Calculated properties

YNi3Si2 (C2/m) | DFT-r2SCAN | intermediate principal plasma energy normalized to the largest: 0.90 | solar absorptivity of a planar surface: 44 % | luminous transmittance in daylight (10 nm film): 30 % | quasi-static Q_LSPR (−ε_1/ε_2) at 633 nm: 0.14 | reflectance at 633 nm: 56 % | reflectance contrast between polarisations at 633 nm: 3 points
ZrNbN2 (P4/mmm, #123) | DFT-r2SCAN | intermediate principal plasma energy normalized to the largest: 1 | solar absorptivity of a planar surface: 15 % | luminous transmittance in daylight (10 nm film): 48 % | quasi-static Q_LSPR (−ε_1/ε_2) at 633 nm: 3.35 | reflectance at 633 nm: 88 % | reflectance contrast between polarisations at 633 nm: 8 points
Dy4Tl5 (P63/mcm, #193) | DFT-r2SCAN | intermediate principal plasma energy normalized to the largest: 0.71 | solar absorptivity of a planar surface: 35 % | quasi-static Q_LSPR (−ε_1/ε_2) at 1550 nm: 0.37 | reflectance at 1550 nm: 75 % | reflectance contrast between polarisations at 1550 nm: 1 points
Zr5Sn4 (P63/mcm) | DFT-r2SCAN | intermediate principal plasma energy normalized to the largest: 0.61 | solar absorptivity of a planar surface: 48 % | quasi-static Q_LSPR (−ε_1/ε_2) at 1550 nm: 0.00 | reflectance at 1550 nm: 61 % | reflectance contrast between polarisations at 1550 nm: 11 points
BiSb2S3 (P-3m1, #164), wavelength: 1550, thickness: 10 | DFT-r2SCAN (remark: only rough, in a semimetal) | intermediate principal plasma energy normalized to the largest: 1
Ti3SiC2 (P63/mmc) | DFT-r2SCAN | intermediate principal plasma energy normalized to the largest: 1 | solar absorptivity of a planar surface: 46 % | luminous transmittance in daylight (10 nm film): 22 % | quasi-static Q_LSPR (−ε_1/ε_2) at 633 nm: 0.00 | reflectance at 633 nm: 52 % | reflectance contrast between polarisations at 633 nm: 1 points
Zr3Bi2Sb (Cmcm, #63) | r2SCAN+rVV10 | intermediate principal plasma energy normalized to the largest: 0.96 | solar absorptivity of a planar surface: 49 % | luminous transmittance in daylight (10 nm film): 23 % | quasi-static Q_LSPR (−ε_1/ε_2) at 633 nm: 0.00 | reflectance at 633 nm: 50 % | reflectance contrast between polarisations at 633 nm: 8 points
Mn2Pd4AlSn (R-3m, #166) | DFT-r2SCAN | intermediate principal plasma energy normalized to the largest: 1 | solar absorptivity of a planar surface: 35 % | luminous transmittance in daylight (10 nm film): 49 % | quasi-static Q_LSPR (−ε_1/ε_2) at 633 nm: 0.69 | reflectance at 633 nm: 57 % | reflectance contrast between polarisations at 633 nm: 2 points